We ran r2SCAN with HSE06 band edges on N-terminated diamond (111) covered by WNi4 (remark: this method failed its lab check) and found that its electron injection barrier is 0.66 eV and its hole injection barrier is 4.64 eV.
When GaN (000-1) covered by LaIr2 is calculated with r2SCAN with HSE06 band edges (remark: this method failed its lab check), the electron injection barrier is 1.69 eV and the hole injection barrier is 1.46 eV.
We ran r2SCAN with HSE06 band edges on AlSb (001) covered by NbGe2 (remark: this method failed a lab check: a barrier's change between two contacts on one III–V crystal; this method failed a lab check: a barrier's change between two nitrides or other such compounds on Si or Ge) and found that its electron injection barrier is 0.98 eV and its hole injection barrier is 0.59 eV.
When cubic Ta3Al2C (110) deposited on tetragonal AlGaAs2 (100) [zincblende (110)] is calculated with r2SCAN+rVV10 with HSE06 band edges (remark: this method failed a lab check: a barrier's change between two metals on one substrate), the electron injection barrier is 0.92 eV and the hole injection barrier is 0.83 eV.
When anti-ThCr2Si2-type La2BiO2 (103) deposited on cubic InSb (110) is calculated with r2SCAN+rVV10 with HSE06 band edges (remark: this method failed a lab check: a barrier's change between two metals on one substrate), the electron injection barrier is -0.46 eV and the hole injection barrier is 0.55 eV.
We ran r2SCAN+rVV10 with HSE06 band edges on tetragonal SrNb4O6 (001) deposited on trirutile MgTa2O6 (100) (remark: this method failed a lab check: a barrier's change between two metals on one substrate) and found that its electron injection barrier is 0.26 eV and its hole injection barrier is 4.18 eV.
We ran r2SCAN with HSE06 band edges on Ge (111) covered by Nb3In (remark: this method failed its lab check) and found that its electron injection barrier is 0.50 eV and its hole injection barrier is 0.16 eV.
We ran r2SCAN+rVV10 with HSE06 band edges on orthorhombic TiSi (001) deposited on hexagonal MnTe (11-20) (remark: this method failed a lab check: a barrier's change between two metals on one substrate) and found that its electron injection barrier is 0.76 eV and its hole injection barrier is 0.31 eV.
When GaN (10-10) covered by ScRe2 is calculated with r2SCAN with HSE06 band edges (remark: this method failed its lab check), the electron injection barrier is 1.12 eV and the hole injection barrier is 2.04 eV.
When AlGaAs2 (001) covered by Lu is calculated with r2SCAN with HSE06 band edges (remark: this method failed a lab check: a barrier's change between two contacts on one III–V crystal; this method failed a lab check: a barrier's change between two nitrides or other such compounds on Si or Ge), the electron injection barrier is 0.35 eV and the hole injection barrier is 1.38 eV.
When Ge in place of Si at the interface of TiC(111) on 4H-SiC(000-1) (3.05×10¹⁴ per cm²) is calculated with HSE06 (remark: the cell has a built-in field; an idealized interface; the same calculation in r2SCAN failed its lab check on Si and Ge), the Φ_Bn is 0.40 eV and the SBH for holes is 2.74 eV.
When AlSb (110) covered by CoSi is calculated with r2SCAN with HSE06 band edges (remark: this method failed a lab check: a barrier's change between two contacts on one III–V crystal; this method failed a lab check: a barrier's change between two nitrides or other such compounds on Si or Ge), the electron injection barrier is 0.89 eV and the hole injection barrier is 0.68 eV.
We ran r2SCAN+rVV10 with HSE06 band edges on trigonal HfTe2 (0001) deposited on rhombohedral GeTe (11-20) (remark: this method failed a lab check: a barrier's change between two metals on one substrate) and found that its electron injection barrier is 0.70 eV.
When orthorhombic Ir2Si (001) deposited on tetragonal Ba4Sb2O (001) is calculated with r2SCAN+rVV10 with HSE06 band edges (remark: this method failed a lab check: a barrier's change between two metals on one substrate), the electron injection barrier is 0.26 eV and the hole injection barrier is 0.70 eV.
We ran r2SCAN with HSE06 band edges on GaSb (001) covered by Er (remark: this method failed a lab check: a barrier's change between two contacts on one III–V crystal; this method failed a lab check: a barrier's change between two nitrides or other such compounds on Si or Ge; 4f levels left out) and found that its electron injection barrier is 0.10 eV and its hole injection barrier is 0.44 eV.
When the Tl (0001)/Li2SiO3 (100) interface is calculated with r2SCAN+rVV10 with HSE06 band edges, the electron injection barrier is 3.32 eV.
We ran r2SCAN+rVV10 with HSE06 band edges on hexagonal Nb2GaC (10-10) deposited on tetragonal InGaSb2 (100) [zincblende (110)] (remark: this method failed a lab check: a barrier's change between two metals on one substrate) and found that its electron injection barrier is 0.01 eV and its hole injection barrier is 0.10 eV.
When Cmcm BaPd(010) on P42/mnm MgF2(100) is calculated with r2SCAN+rVV10 with HSE06 band edges (remark: this method failed a lab check: a barrier's change between two metals on one substrate), the electron injection barrier is 1.03 eV and the hole injection barrier is 8.60 eV.
When Pnma TiSi(210) on R-3c TeO3(01-12) is calculated with r2SCAN+rVV10 with HSE06 band edges (remark: this method failed a lab check: a barrier's change between two metals on one substrate), the electron injection barrier is -0.32 eV and the hole injection barrier is 3.47 eV.
When the interface of NiSi2(111) on Si(111), type B is calculated with r2SCAN (remark: an idealized interface; this method failed its lab check), the Φ_Bn is 0.69 eV and the SBH for holes is 0.09 eV.
When orthorhombic Co2Si (001) deposited on orthorhombic ScAlN2 (100) [wurtzite (11-20)] is calculated with r2SCAN+rVV10 with HSE06 band edges (remark: this method failed a lab check: a barrier's change between two metals on one substrate), the electron injection barrier is 1.74 eV and the hole injection barrier is 2.47 eV.
When BeTe (001) covered by WIr is calculated with r2SCAN with HSE06 band edges (remark: this method failed its lab check), the electron injection barrier is 1.97 eV and the hole injection barrier is 0.44 eV.
When the Pb (001)/YF3 (111) interface is calculated with r2SCAN+rVV10 with HSE06 band edges, the electron injection barrier is 4.08 eV.
We ran r2SCAN+rVV10 with HSE06 band edges on Fd-3m LaNi2(100) on C2/m Y2Si2O7(110) (remark: this method failed a lab check: a barrier's change between two metals on one substrate) and found that its electron injection barrier is 1.70 eV and its hole injection barrier is 4.92 eV.
When InGaAs2 (001) covered by Ir is calculated with r2SCAN with HSE06 band edges (remark: this method failed a lab check: a barrier's change between two contacts on one III–V crystal; this method failed a lab check: a barrier's change between two nitrides or other such compounds on Si or Ge), the electron injection barrier is -0.23 eV and the hole injection barrier is 0.75 eV.
We ran r2SCAN+rVV10 with HSE06 band edges on orthorhombic NiSi (111) deposited on cubic CdSe (100) (remark: this method failed a lab check: a barrier's change between two metals on one substrate) and found that its electron injection barrier is 0.07 eV and its hole injection barrier is 1.32 eV.
When tetragonal VNi3 (001) deposited on rhombohedral Cs2O (0001) is calculated with r2SCAN+rVV10 with HSE06 band edges (remark: this method failed a lab check: a barrier's change between two metals on one substrate), the electron injection barrier is 1.66 eV and the hole injection barrier is 0.60 eV.
We ran r2SCAN with HSE06 band edges on TiPt8 on Ga2AsSb(001) (remark: this method failed its lab check) and found that its electron injection barrier is 0.09 eV and its hole injection barrier is 0.32 eV.
When fcc Co (100) deposited on cubic ZnS (100) is calculated with r2SCAN+rVV10 with HSE06 band edges (remark: this method failed a lab check: a barrier's change between two metals on one substrate), the electron injection barrier is 2.01 eV and the hole injection barrier is 1.40 eV.
We ran r2SCAN+rVV10 with HSE06 band edges on Rh(001) on Ta2O5(111) (B-type pentoxide structure) and found that its electron injection barrier is 1.57 eV.
When tetragonal TiAl (101) deposited on hexagonal AlN (11-20) is calculated with r2SCAN+rVV10 with HSE06 band edges (remark: this method failed a lab check: a barrier's change between two metals on one substrate), the electron injection barrier is 2.65 eV and the hole injection barrier is 2.99 eV.
When Cd2SeTe (110) covered by Mg is calculated with r2SCAN with HSE06 band edges (remark: this method failed a lab check: a barrier's change between two contacts on one III–V crystal; this method failed a lab check: a barrier's change between two nitrides or other such compounds on Si or Ge), the electron injection barrier is -0.37 eV and the hole injection barrier is 1.47 eV.